* SnNb2O6 [C2/c]: r²SCAN density 5.67 g/cc, energy above the lowest-energy combination of other phases -29 meV atom⁻¹, cohesive energy E<sub>c</sub> 6.27 eV atom⁻¹
* Ca<sub>3</sub>Pd<sub>4</sub>Ge<sub>4</sub> [Immm, no. 71]: r²SCAN density 6.20 g/cc, energy above the lowest-energy combination of other phases 26 meV atom⁻¹, cohesive energy E<sub>c</sub> 4.25 eV atom⁻¹, N(E<sub>F</sub>) 0.41 per eV per atom
* Er3Ni2Ga4 [P-6]: r²SCAN E<sub>form</sub> -0.71 eV atom⁻¹
* ZnBeSi2N4 [I-4]: r²SCAN phonon thermal conductivity κ<sub>ph</sub> in the direction where it is highest, from the Boltzmann equation with r2SCAN at 300 K 61.39 W m-1 K-1